formula; symmetry; case; functional; remark; electron effective mass [electron masses]
quartz-type beryllium fluoride; P3121, #152; -; PBE; -; 0.66
Sc2InY2N5; R-3m; -; PBE; -; 0.32
Ga3 In1 Se4; P3m1, #156; -; r2SCAN+D3(BJ); -; 0.13
Hf3 O8 Zr1; Pmm2, #25; -; r2SCAN+rVV10; doubtful: the result may have an error that comes from the set-up or the analysis; 1.05
Al2 Mg1 O6 Si1; P-3m1, #164; -1.5% biaxial strain in the (0001) plane; PBEsol+D3(BJ); -; 0.47
CSi2O6; C2; -; PBEsol+D3(BJ); -; 0.60
CaSnPbCl6; P312; -; WC; -; 0.79
ScTeCl; -; sheet, -1% uniaxial strain along a shortest lattice vector; LDA; -; 0.90